With r2SCAN+D3(BJ), we obtain for rhombohedral SrTeSO<sub>6</sub> (R3) (remark: doubtful: the cell and its end members may not have kept one structure) an energy relative to the composition-weighted average of SrS<sub>2</sub>O<sub>6</sub> and SrTe<sub>2</sub>O<sub>6</sub> in their R3 forms of 244.8 meV atom⁻¹.